First-principles data

P63/mmc La(0001) on I4/mmm Mn2Au(103) / r2SCAN+rVV10 / work of separation: 2.49 J/m² / shortest distance across: 2.95 Å / contact potential: -1.09 eV
Ag(100) [Fm3̄m]/FeAs₂(101) [Pnnm] / r2SCAN+rVV10 (remark: this method failed a lab check: work of separation) / work of separation: 1.98 J/m²
P6/mmm NdGa2(10-12) on P4/nmm LaCuOSe(100) / r2SCAN+rVV10 (remark: this method failed a lab check: work of separation) / work of separation: 2.28 J/m²
TiS₂(0001) [P3̄m1]/WSe₂(0001) [P6₃/mmc], fit 2 / r2SCAN+rVV10 / work of separation: 0.335 J/m² / shortest distance across: 3.42 Å / interface dipole: 0.872 eV